DFT results

## C₁₈H₁₈Cl₂F₄N₂Pd [P1̄]
r2SCAN+rVV10 results
distance to the next valence band: 0.01 eV

## Fe₂Ni₉Rh [P4/mmm]
r2SCAN results
electrons per atom (filled shells, Fe 3d): 6.6
band centre from the Fermi level (filled shells, Fe 3d): -3.75 eV
electrons per atom (filled shells, Ni 3d): 8.8
band centre from the Fermi level (filled shells, Ni 3d): -2.48 eV
electrons per atom (filled shells, Rh 4d): 8.4
band centre from the Fermi level (filled shells, Rh 4d): -3.20 eV